DFT results

* amorphous InGaZnO4 (cooled at 270 K/ps), Ga atom (bonded to 4 O; to 5 O without the defect; 3.24 Å from the defect) at an O vacancy (charge 0; the missing O was bonded to 1 In, 1 Ga and 1 Zn; nearest metals Zn at 1.3 Å, Ga at 2.0 Å, In at 2.4 Å, Ga at 3.2 Å and Ga at 3.5 Å): DFT-r2SCAN (remark: not checked against measurements; a learned potential made the glass; with the core hole its sign may differ) ΔEB(Ga 1s, initial state) with respect to the pristine-film Ga average -0.04 eV, ΔEB(Ga 1s, initial state) with respect to the same site in the defect-free cell 0.54 eV